Task: estimate the r2SCAN+rVV10 result for the band of the antisymmetric deformation of CH3 bonded to N (12 modes per cell) at the reacting site after the step Ge-O-H* + Hf(NMe2)4 → Ge-O-Hf(NMe2)3* + HNMe2 (earlier: GeCl4 binds at O-H and loses Cl as HCl, then H2O replaces the grafted group's Cl with OH, releasing HCl (three times)) on SiO₂(101) (α-cristobalite, 4.9 single silanols/nm²) (slab model with a cell area of 1.6 nm²) (remark: such values missed their lab check in r2SCAN+rVV10; the product may have lower forms).
Answer: harmonic band position averaged over modes with intensities as weights 1478 cm⁻¹ and ω_harm (D in place of H) 1064 cm⁻¹